Cu(100) surface carrying 15.8 adsorbed oxygen atoms per nm², with no termination before adsorption, in-plane supercell area: 1.01 nm2 | r2SCAN+rVV10 (remark: a rebuilt layer, which a real surface needn't reach; from a provisional projection; r2SCAN+rVV10's magnetism here may be an artefact) | mean ICOHP in the starting surface of the copper–copper back bonds that remain intact, surface Cu subsequently bonded to 2 added O -0.87 eV | mean ICOHP of the intact Cu–Cu back bonds after modification, for surface Cu bonded to 2 added O -0.62 eV